formula & symmetry & functional & remark & result \\
\hline
RbKTeSe & P3m1 & PBEsol & - & cell volume per atom 39 Å³ per atom \\
As$_5$GaIn$_6$P$_2$ & R3m & PET-OMat-S (machine-learned potential) & without LO-TO splitting & highest-frequency Γ mode without LO–TO splitting 324 cm-1 \\